{"compound": "gas-phase proton-transfer reaction MoBr4 + HI → MoBr3I + HBr", "method": "transition-state theory with Eckart tunneling on PBE0-D3(BJ)//ωB97X-D3(BJ)", "remark": "the same calculation in ωB97M-V missed its lab check on rates", "log10(k_∞/cm³ molecule⁻¹ s⁻¹) at 100 °C": -19.6, "log10(k_∞/cm³ molecule⁻¹ s⁻¹) at 200 °C": -18.2, "log10(k_∞/cm³ molecule⁻¹ s⁻¹) at 300 °C": -17.2, "log10(k_∞/cm³ molecule⁻¹ s⁻¹) at 400 °C": -16.5}
{"compound": "gas-phase proton-transfer reaction TiI4 + HCl → TiClI3 + HI", "method": "transition-state theory with Eckart tunneling on ωB97M-V//ωB97X-D3(BJ)", "remark": "this method missed its lab check on rates", "log10(k_∞/cm³ molecule⁻¹ s⁻¹) at 100 °C": -20.8, "log10(k_∞/cm³ molecule⁻¹ s⁻¹) at 200 °C": -18.9, "log10(k_∞/cm³ molecule⁻¹ s⁻¹) at 300 °C": -17.6, "log10(k_∞/cm³ molecule⁻¹ s⁻¹) at 400 °C": -16.7}
{"compound": "gas-phase ligand-exchange reaction SiCl4 + Al(CH3)3 → SiCl3CH3 + Al(CH3)2Cl", "method": "transition-state theory with Eckart tunneling on PBE0-D3(BJ)//ωB97X-D3(BJ)", "remark": "not checked against measurements", "log10(k_∞/cm³ molecule⁻¹ s⁻¹) at 100 °C": -24.6, "log10(k_∞/cm³ molecule⁻¹ s⁻¹) at 200 °C": -22.6, "log10(k_∞/cm³ molecule⁻¹ s⁻¹) at 300 °C": -21.2, "log10(k_∞/cm³ molecule⁻¹ s⁻¹) at 400 °C": -20.2}
{"compound": "the gas-phase protolysis SiH2Cl2 + (CH3)2NNH2 → SiHCl2NHN(CH3)2 + H2", "method": "transition-state theory with Eckart tunneling on PW6B95-D3(BJ)//ωB97X-D3(BJ)", "remark": "the same calculation in ωB97M-V missed its lab check on rates", "log10(k_∞/cm³ molecule⁻¹ s⁻¹) at 100 °C": -34.0, "log10(k_∞/cm³ molecule⁻¹ s⁻¹) at 200 °C": -30.3, "log10(k_∞/cm³ molecule⁻¹ s⁻¹) at 300 °C": -27.7, "log10(k_∞/cm³ molecule⁻¹ s⁻¹) at 400 °C": -25.8}
{"compound": "the gas-phase abstraction ReCl5 + H → ReCl4 + HCl", "method": "transition-state theory with Eckart tunneling on PW6B95-D3(BJ)//ωB97X-D3(BJ)", "remark": "not checked against measurements; strong spin-orbit coupling is left out", "log10(k_∞/cm³ molecule⁻¹ s⁻¹) at 100 °C": -11.4, "log10(k_∞/cm³ molecule⁻¹ s⁻¹) at 200 °C": -11.3, "log10(k_∞/cm³ molecule⁻¹ s⁻¹) at 300 °C": -11.1, "log10(k_∞/cm³ molecule⁻¹ s⁻¹) at 400 °C": -11.0}
{"compound": "gas-phase proton-transfer reaction WCl6 + HI → WCl5I + HCl", "method": "transition-state theory with Eckart tunneling on PW6B95-D3(BJ)//ωB97X-D3(BJ)", "remark": "the same calculation in ωB97M-V missed its lab check on rates", "log10(k_∞/cm³ molecule⁻¹ s⁻¹) at 100 °C": -29.2, "log10(k_∞/cm³ molecule⁻¹ s⁻¹) at 200 °C": -25.6, "log10(k_∞/cm³ molecule⁻¹ s⁻¹) at 300 °C": -23.2, "log10(k_∞/cm³ molecule⁻¹ s⁻¹) at 400 °C": -21.5}
{"compound": "gas-phase ligand-exchange reaction SiCl4 + Si2H6 → SiHCl3 + SiH3SiH2Cl", "method": "transition-state theory with Eckart tunneling on ωB97M-V//ωB97X-D3(BJ)", "remark": "not checked against measurements", "log10(k_∞/cm³ molecule⁻¹ s⁻¹) at 100 °C": -39.5, "log10(k_∞/cm³ molecule⁻¹ s⁻¹) at 200 °C": -34.1, "log10(k_∞/cm³ molecule⁻¹ s⁻¹) at 300 °C": -30.5, "log10(k_∞/cm³ molecule⁻¹ s⁻¹) at 400 °C": -28.0}
{"compound": "gas-phase silylation Cu(Me-amd) + SiH4 → Cu(SiH3) + HMe-amd", "system": "HMe-amd: N,N'-dimethylacetamidine, Me-amd: N,N'-dimethylacetamidinate", "method": "transition-state theory with Eckart tunneling on CCSD(T)//ωB97X-D3(BJ)", "remark": "not checked against measurements; overstated, as the saddle lies below the reactants; the pair may be trapped as a complex; its basis overbinds saddles with such heavy atoms, so the barrier is probably too low", "log10(k_∞/cm³ molecule⁻¹ s⁻¹) at 100 °C": -11.7, "log10(k_∞/cm³ molecule⁻¹ s⁻¹) at 200 °C": -12.1, "log10(k_∞/cm³ molecule⁻¹ s⁻¹) at 300 °C": -12.3, "log10(k_∞/cm³ molecule⁻¹ s⁻¹) at 400 °C": -12.4}
{"compound": "the gas-phase ligand exchange Ni(CH2CHCH2)Cp + Zn(C2H5)2 → Ni(C2H5)Cp + Zn(CH2CHCH2)(C2H5)", "method": "transition-state theory with Eckart tunneling on ωB97M-V//ωB97X-D3(BJ)", "remark": "not checked against measurements", "log10(k_∞/cm³ molecule⁻¹ s⁻¹) at 100 °C": -21.9, "log10(k_∞/cm³ molecule⁻¹ s⁻¹) at 200 °C": -19.1, "log10(k_∞/cm³ molecule⁻¹ s⁻¹) at 300 °C": -17.8, "log10(k_∞/cm³ molecule⁻¹ s⁻¹) at 400 °C": -17.5}
{"compound": "gas-phase proton-transfer reaction SiH2Cl2 + (CH3)3CNH2 → SiHCl2NHC(CH3)3 + H2", "method": "transition-state theory with Eckart tunneling on r²SCAN-D4//ωB97X-D3(BJ)", "remark": "the same calculation in ωB97M-V missed its lab check on rates", "log10(k_∞/cm³ molecule⁻¹ s⁻¹) at 100 °C": -30.7, "log10(k_∞/cm³ molecule⁻¹ s⁻¹) at 200 °C": -27.6, "log10(k_∞/cm³ molecule⁻¹ s⁻¹) at 300 °C": -25.5, "log10(k_∞/cm³ molecule⁻¹ s⁻¹) at 400 °C": -24.0}
{"compound": "the gas-phase reaction SiCl(CH3)3 + Si(OSiH3)3 → Si(CH3)3 + SiCl(OSiH3)3", "system": "second reactant: a molecular model of an E′ centre, which is a threefold Si with an unpaired electron; surface modeled: silica", "method": "transition-state theory with Eckart tunneling on ωB97M-V//ωB97X-D3(BJ)", "remark": "not checked against measurements", "log10(k_∞/cm³ molecule⁻¹ s⁻¹) at 100 °C": -25.6, "log10(k_∞/cm³ molecule⁻¹ s⁻¹) at 200 °C": -23.6, "log10(k_∞/cm³ molecule⁻¹ s⁻¹) at 300 °C": -22.3, "log10(k_∞/cm³ molecule⁻¹ s⁻¹) at 400 °C": -21.3}
{"compound": "gas-phase oxidative addition RhCp + Si2H6 → Rh(SiH3)2Cp", "method": "transition-state theory with Eckart tunneling on PW6B95-D3(BJ)//ωB97X-D3(BJ)", "remark": "the same calculation in ωB97M-V missed its lab check on rates; in ωB97M-V at 300 °C it's limited by collisions, so only an upper bound; needs a change of spin, so may be far slower; overstated, as the saddle lies below the reactants; may be far slower at low pressure; a path in another spin may be far faster", "log10 of the high-pressure-limit rate constant (cm³ molecule⁻¹ s⁻¹) for the triplet pathway at 100 °C": -9.5, "log10 of the high-pressure-limit rate constant (cm³ molecule⁻¹ s⁻¹) for the triplet pathway at 200 °C": -9.4, "log10 of the high-pressure-limit rate constant (cm³ molecule⁻¹ s⁻¹) for the triplet pathway at 300 °C": -9.4, "log10 of the high-pressure-limit rate constant (cm³ molecule⁻¹ s⁻¹) for the triplet pathway at 400 °C": -9.4}
{"compound": "gas-phase ligand-exchange reaction TiF4 + BCl3 → TiClF3 + BCl2F", "method": "transition-state theory with Eckart tunneling on ωB97M-V//ωB97X-D3(BJ)", "remark": "not checked against measurements; part of the path wasn't followed, so the barrier may be higher", "log10(k_∞/cm³ molecule⁻¹ s⁻¹) at 100 °C": -16.0, "log10(k_∞/cm³ molecule⁻¹ s⁻¹) at 200 °C": -15.5, "log10(k_∞/cm³ molecule⁻¹ s⁻¹) at 300 °C": -15.1, "log10(k_∞/cm³ molecule⁻¹ s⁻¹) at 400 °C": -14.8}
{"compound": "the gas-phase reaction HfCpCl3 + Si(OOH)(OSiH3)3 → Hf(OOSi(OSiH3)3)CpCl2 + HCl", "system": "second reactant: a molecular model of a hydroperoxide; surface modeled: silica", "method": "transition-state theory with Eckart tunneling on PW6B95-D3(BJ)//ωB97X-D3(BJ)", "remark": "not checked against measurements; another of the model's groups binds in the highest saddle, which may lie too low; overstated, as the saddle lies below the reactants", "log10(k_∞/cm³ molecule⁻¹ s⁻¹) at 100 °C": -15.3, "log10(k_∞/cm³ molecule⁻¹ s⁻¹) at 200 °C": -15.9, "log10(k_∞/cm³ molecule⁻¹ s⁻¹) at 300 °C": -16.2, "log10(k_∞/cm³ molecule⁻¹ s⁻¹) at 400 °C": -16.4}
{"compound": "gas-phase reaction of RuH2(PF3)3 with H2 giving the oxidative-addition product RuH4(PF3)3", "method": "transition-state theory with Eckart tunneling on PW6B95-D3(BJ)//ωB97X-D3(BJ)", "remark": "the same calculation in ωB97M-V missed its lab check on rates; in ωB97M-V at 300 °C it's limited by collisions, so only an upper bound; overstated, as the saddle lies below the reactants; may be far slower at low pressure", "log10(k_∞/cm³ molecule⁻¹ s⁻¹) at 100 °C": -8.8, "log10(k_∞/cm³ molecule⁻¹ s⁻¹) at 200 °C": -8.9, "log10(k_∞/cm³ molecule⁻¹ s⁻¹) at 300 °C": -9.2, "log10(k_∞/cm³ molecule⁻¹ s⁻¹) at 400 °C": -9.5}
{"compound": "gas-phase proton-transfer reaction TaBr5 + HCl → TaBr4Cl + HBr", "method": "transition-state theory with Eckart tunneling on CCSD(T)//ωB97X-D3(BJ)", "remark": "the same calculation in ωB97M-V missed its lab check on rates; its basis overbinds saddles with such heavy atoms, so the barrier is probably too low", "log10(k_∞/cm³ molecule⁻¹ s⁻¹) at 100 °C": -15.7, "log10(k_∞/cm³ molecule⁻¹ s⁻¹) at 200 °C": -15.2, "log10(k_∞/cm³ molecule⁻¹ s⁻¹) at 300 °C": -14.8, "log10(k_∞/cm³ molecule⁻¹ s⁻¹) at 400 °C": -14.5}